DFT results

Bi₆RuO₁₂ (P1̄) by time-dependent r²SCAN => main peak position of the TDDFT energy-loss function 20.2 eV
LuPd₂Ag₂ (C2/m) by r2SCAN => formation energy per atom -0.5 eV per atom
Ni₃CdGaGe (P6̄m2), spin-orbit: if heavy by r2SCAN => electron-phonon resistivity at 300 K along the direction of highest conductivity 6.63 uOhm cm, resistivity anisotropy ρ_max/ρ_min 4.08, phonon-limited resistivity at 77 K from the Ziman formula (r2SCAN, including any spin-orbit correction) 2.23 uOhm cm, d ln ρe-ph/dT at T = 300 K (r2SCAN, SOC-corrected where applicable) 0.359 % per K, electron transport relaxation time τtr at 300 K (Drude model, r2SCAN, incl. any SOC correction) 12.3 fs, Drude plasma frequency from r2SCAN, SOC-corrected where applicable 5.46 eV
Pb₃La₂Sn₃S₁₂ (Pmc2₁), (1 2 0) face by r²SCAN+rVV10 (remark: perhaps lowered by a distortion) => E_surf 0.7 J/m2
CaZn₃O₄ (Pmn2₁) by HSE06 => calculated minimum direct band gap 3.05 eV
Cd₂AsI (Pmn2₁) by r²SCAN+rVV10 => magnetic moment per atom 0.0 μB/atom
Tl3AsSe3 (P213), temperature: 600, bands: hse06, carriers: holes, doping: 19 by r²SCAN's bands fitted to HSE06's (with spin-orbit coupling) => band gap used in the calculation (HSE06 with spin-orbit coupling) 1.41 eV
Li₂YScC₂ (R3m), temperature: 300 by HSE06 => largest eigenvalue of the κl tensor at 300 K (HSE06 + BTE) 18.67 W m-1 K-1, orientation-averaged phonon thermal conductivity at 300 K excluding phonon-isotope scattering (BTE with the HSE06 hybrid functional) 18.16 W m-1 K-1, fraction of the scattering of heat-carrying phonons arising from four-phonon (4ph) processes in an HSE06 Boltzmann transport calculation at 300 K 6.7 %, MFP below which phonons contribute 50% of κ_lat at 300 K (HSE06, BTE) 84.7 nm, BTE-calculated a-axis lattice thermal conductivity κL at T = 300 K at the HSE06 level 18.67 W m-1 K-1, phononic thermal conductivity κph parallel to the crystallographic b axis at 300 K from the BTE at the HSE06 level 18.67 W m-1 K-1
Cu3WSbTe3 (R3m), (21-31) surface by r2SCAN => E_surf 0.6 J/m2
WMoO₆ (P1̄) by r²SCAN+U => formation energy per atom -2.0 eV per atom
Li2In3Ge3 (P-3m1), (01-13) surface by PBEsol => WF 3.8 eV
ZnGaSnAs₃ (Cm) by HSE06 => calculated band gap Eg 0.8 eV